MoOCl3 (space group C2), N dopant on an O site, 1 out of 6; HSE06 (remark: doubtful: it includes the strain energy of another functional's geometry); energy of substitution: 2.9 eV
barium zirconium palladium antimonide BaZrPd2Sb2 (space group P-3m1), (11-20) surface, t_film = 9.1 Å; PBEsol; E_surf: 1.0 J/m²
Sb3AsSe6 (space group P21/m), Sn substituting for As, 1 in 4; HSE06+D3(BJ); computed largest spacing between adjacent energy levels near the Fermi level: 0.595 eV; computed highest occupied to lowest unoccupied eigenvalue gap: 0.000 eV
Sc3FeC3 (space group Cmcm), neutral Sc vacancy (site 1 of 2), 28-atom cell, from the pure elements; SevenNet-l3i5 (machine-learned potential); ΔEf: 4.2 eV
intermetallic Nb2Co3Sn, (10-10)-cut slab, thickness: approx. 9 Å, indexing: ordered cell, substitution: Pt for outermost Co; r2SCAN; WF: 4.7 eV
intermetallic ZrAg2 (space group I4/mmm), (100) surface, t_film = 3.5 Å; PBEsol; computed electronic band gap: 0.0 eV
Al2Ge2O7 (space group C2/c), (001) surface, t_film = 13.7 Å; PBEsol; E_surf: 1.2 J/m²
cubic CrN, Na dopant on a Cr site, 1 out of 16; PBEsol (remark: not the ground state); D(E) averaged from about 0.4 eV below to about 0.4 eV above EF: 0.962 states/eV per atom; spin polarization near the Fermi level: 49.23 %; highest spin moment of any atom: 1.759 μ_B